First-principles data

Task: estimate the r2SCAN + defect scattering theory result for a vacant silicon site in orthorhombic ruthenium silicide Ru2Si in Pnma, #62 (remark: not checked against measurements).
Answer: residual resistivity in the dilute limit (averaged over directions) 36.0 μΩ cm per at.%, residual resistivity in the dilute limit (along a) 43.6 μΩ cm per at.%, residual resistivity in the dilute limit (along b) 21.5 μΩ cm per at.% and residual resistivity in the dilute limit (along c) 42.8 μΩ cm per at.%

Q: What does LAK + defect scattering theory give for a substitutional copper impurity at the aluminum site in trigonal Ni2Al3 intermetallic in P-3m1, #164 (Al(2d) site) (remark: not checked against measurements)?
A: The residual resistivity in the dilute limit (averaged over directions) is 5.99 μΩ cm per at.%.

Task: estimate the PBEsol + defect scattering theory result for Si on Rh's site in RhAl in Pm-3m (remark: not checked against measurements).
Answer: residual resistivity in the dilute limit 38.5 μΩ cm per at.%

Task: estimate the r2SCAN + defect scattering theory result for nitrogen in an interstitial position in cubic Nb in Im-3m, #229.
Answer: residual resistivity in the dilute limit 4.82 μΩ cm per at.%

Q: What does r2SCAN + defect scattering theory give for oxygen in an interstitial position in orthorhombic platinum silicide PtSi in Pnma, #62 (remark: not checked against measurements; the crystal distorts easily, so it may depend on the cell; may depend on the cell's size)?
A: The residual resistivity in the dilute limit (averaged over directions) is 28.3 μΩ cm per at.%.

Task: estimate the r2SCAN + defect scattering theory result for off-center Cl on Al's site in CuAl in C2/m (the 4i Al site whose nearest neighbor is Cu at 2.50 Å, cell with β = 125°) (remark: not checked against measurements).
Answer: residual resistivity in the dilute limit (averaged over directions) 16.7 μΩ cm per at.%, residual resistivity in the dilute limit (along a) 16.0 μΩ cm per at.%, residual resistivity in the dilute limit (along b) 16.2 μΩ cm per at.% and residual resistivity in the dilute limit (along c) 15.0 μΩ cm per at.%

Task: estimate the LAK + defect scattering theory result for off-center Mo on Co's site in CoSi2 in Fm-3m (remark: not checked against measurements).
Answer: residual resistivity in the dilute limit 22.0 μΩ cm per at.%

Task: estimate the LAK + defect scattering theory result for a vacant nickel site in orthorhombic Ni5Al3 intermetallic in Cmmm, #65 (the 4e Ni site, with the a axis shorter than b) (remark: not checked against measurements).
Answer: residual resistivity in the dilute limit (averaged over directions) 17.0 μΩ cm per at.%